Computed values

amorphous multicomponent oxide with In, Ga and Zn cations in a mole ratio of 5:1:3, O atom (bonded to 3 In and 1 Zn; to 4 In and 1 Zn without the defect; 3.33 Å from the defect) at an O vacancy holding two H (charge +2; as one H on metal and a hydroxyl; the missing O was bonded to 2 In and 2 Zn; nearest metals In at 1.9 Å, Zn at 2.1 Å, Zn at 2.2 Å, In at 2.6 Å and Zn at 3.7 Å); HSE06 on r2SCAN geometries (remark: such values missed their lab check; a learned potential made the glass); NQCC C_Q for ¹⁷O: 3.12 MHz
amorphous multicomponent oxide with In, Ga and Zn cations in a mole ratio of 1:3:2, O atom (bonded to 1 In, 1 Ga and 2 Zn; 3.89 Å from the defect) at interstitial H (charge +1; as a hydroxyl; nearest metals Zn at 2.5 Å, Zn at 2.5 Å, In at 2.6 Å, In at 2.7 Å and In at 2.8 Å); DFT-r2SCAN (remark: such values missed their lab check; a learned potential made the glass); NQCC C_Q for ¹⁷O: 4.25 MHz; EFG asymmetry parameter η: 0.59
Zr_Ti in TiSi(210) (Si/Ti-terminated, site depth 5.1 Å), cell axes ordered b < c < a; rev-vdW-DF2; Zr height above the topmost atoms of the clean surface: -5.11 Å; Zr displacement from the ideal lattice site: 0.03 Å; closest zirconium–silicon contact distance: 2.62 Å; closest zirconium–titanium contact distance: 3.20 Å; Bader charge on Zr: 1.15 e; largest atomic displacement in the host lattice: 0.10 Å
a-InZnO (In:Zn = 1:1), O atom (bonded to 1 In and 2 Zn; 2.88 Å from the defect) at an O vacancy (charge +2; the missing O was bonded to 2 In and 2 Zn; nearest metals Zn at 2.4 Å, In at 2.5 Å, Zn at 2.7 Å, In at 2.8 Å and Zn at 2.9 Å); LAK on r2SCAN geometries (remark: such values missed their lab check; a learned potential made the glass); NQCC C_Q for ¹⁷O: 3.06 MHz
cubic diamond (C), Be<sub>C</sub>–V<sub>C</sub> complex, charge -2, spin 1, about C3v symmetry, nucleus: C with 4 C at 1.52 to 1.56 Å, 1.52 Å from the atom with the most spin, mean of 3 alike; DFT-HSE06; carbon-13 contact hyperfine coupling: -8.80 MHz; dipolar part of the ¹³C hyperfine interaction, (A∥ − A<sub>iso</sub>)/2: 0.58 MHz; Voronoi spin population of the atom: -0.006 electrons; s contribution to the site's PAW-sphere spin magnetisation: -0.003 electrons; local p-channel spin population (PAW-sphere projection): -0.012 electrons
interstitial Ag in amorphous LaAlO<sub>3</sub>, in charge state +1, mean value across supercells; DFT-r2SCAN (remark: not checked against measurements; a learned potential made the glass); overall barrier to travel 10 Å from the most stable position: 1.98 eV
amorphous Ga2O3, Ga atom (with a share of the trapped electrons; neighbours O at 1.88, 1.95 and 1.97 Å; nearest metal Ga at 2.42 Å; 1.38 Å from the defect) at an O vacancy with one H 2.1 Å away (charge -1; as H on metal; the missing O was bonded to 3 Ga; the metals nearest to the vacant site are Ga at 1.4 Å, Ga at 1.6 Å, Ga at 2.2 Å, Ga at 3.2 Å and Ga at 3.6 Å); DFT-r2SCAN (remark: such values missed their lab check; a learned potential made the glass; metals trap two of the electrons); nuclear quadrupole coupling constant C_Q of ⁷¹Ga: -18.5 MHz; EFG asymmetry parameter η: 0.78
Ni2Si [Pnma], free-standing 1.75 nm thick (001) film, 30 atomic layers, both faces Ni-terminated and cut 0.64 Å above the next Si layer; RPBE on rescaled r2SCAN geometries (remark: not checked against measurements); per-atom excess energy E<sub>exc</sub> vs. bulk (0 K): 0.138 eV per atom; energy relative to bulk, normalised to the nominal surface area (T = 0 K): 1.75 J/m^2
amorphous multicomponent oxide with In, Ga and Zn cations in a mole ratio of 1:4:1, Zn atom (bonded to 5 O; 3.99 Å from the defect) at interstitial H (charge +1; as a hydroxyl; nearest metals Ga at 2.5 Å, Ga at 2.6 Å, Ga at 2.6 Å, Ga at 3.1 Å and Ga at 3.2 Å); HSE06 on r2SCAN geometries (remark: such values missed their lab check; a learned potential made the glass); zinc-67 quadrupolar coupling C_Q: 15.6 MHz
H/GaN(000-1), neutral Ca atom on Ga's site, H adatoms at 0.75 per surface atom, 1.05 nm² cell; r2SCAN+rVV10 (remark: includes a rearrangement of the surface; the polar slab has an unscreened field); ⟨d(Ca–host)⟩, layer 4: 2.37 Å
monoclinic ZrO<sub>2</sub>, Ir<sub>Zr</sub> center, charge +1, spin 1, about C1 symmetry, nucleus: O with 1 Ir at 1.98 Å and 3 Zr at 2.22 to 2.39 Å, 1.98 Å from the atom with the most spin; PBEsol on HSE06 geometries (remark: the ground state is unsure); isotropic hyperfine parameter a for ¹⁷O: -3.77 MHz; anisotropic ¹⁷O hyperfine coupling constant b (A∥ = a + 2b): 6.20 MHz; ¹⁷O NQCC: -3.56 MHz; Voronoi spin population of the atom: 0.155 electrons
grain boundary diffusion of Ca along the Σ5 (210)[001] symmetric tilt grain boundary in fcc Rh; DFT-PBEsol (remark: the same calculation in r2SCAN missed its lab check); E<sub>m</sub> of the Ca–vacancy complex on Rh sites, ∥ [001]: 3.02 eV; E<sub>m</sub> of the Ca–vacancy complex on Rh sites, ∥ [1-20]: 3.29 eV